First-principles data

[MACE-MPA-0 (machine-learned potential)] PdSrP in I41md, uniaxially strained by -1.5% along [100], zero transverse strain (remark: without LO-TO splitting): ω_max(Γ) = 257 cm⁻¹
[r²SCAN] Sr6Cu2AuBi3 in Immm (remark: without LO-TO splitting): ω_max(Γ) = 129 cm⁻¹
[r²SCAN] CaRhNiSi2 in I-4m2 (remark: without LO-TO splitting): ω_max(Γ) = 379 cm⁻¹
[PBEsol] BaSiP2O8 in C2/m, pressurized to 1.5 GPa (remark: without LO-TO splitting): ω_max(Γ) = 1192 cm⁻¹
[PET-OMat-S (machine-learned potential)] MoPt2 in Immm, +1.6% biaxial strain in the (100) plane (remark: without LO-TO splitting): ω_max(Γ) = 169 cm⁻¹
[PET-OMat-S (machine-learned potential)] In3Nb5 in Cmmm (remark: without LO-TO splitting): ω_max(Γ) = 222 cm⁻¹
[PBEsol] Al3NiTi2 in R-3m (remark: without LO-TO splitting): ω_max(Γ) = 541 cm⁻¹
[SevenNet-l3i5 (machine-learned potential)] SnPt3Ca2 in R-3m (remark: without LO-TO splitting): ω_max(Γ) = 220 cm⁻¹
[r²SCAN] Ir5Cd in P4/mmm, on the lattice of Pt5Cd (remark: without LO-TO splitting): ω_max(Γ) = 184 cm⁻¹
[HSE06] InB2P2Sb in P3m1 (remark: without LO-TO splitting): ω_max(Γ) = 719 cm⁻¹
[r²SCAN] PbF4 in Fdd2, cell parameters taken from ZrF4 (remark: without LO-TO splitting): ω_max(Γ) = 565 cm⁻¹
[PBEsol] NiCu2 in C2/m (remark: without LO-TO splitting): ω_max(Γ) = 282 cm⁻¹